First-principles data

We ran SevenNet-l3i5 (machine-learned potential) on a freestanding sheet of InTe (at the lattice parameters of InSe) (remark: without LO-TO splitting) and found that its highest phonon wavenumber at q = 0 (without LO–TO splitting) is 198 cm^-1.